Calculated properties

NiIr3B3 (R-3)
functional: r2SCAN+rVV10
crystal elongation from the Wulff construction: 1
equilibrium crystal shape (ECS) flatness: 1.17
fraction of the Wulff shape covered by the predominant {hkl} family: 34 %
weighted surface energy γ̄ (Wulff shape): 2.224 J m⁻²
formation energy of a 5 nm nanoparticle: -0.010 eV per atom
Wulff shape sphericity Ψ: 0.95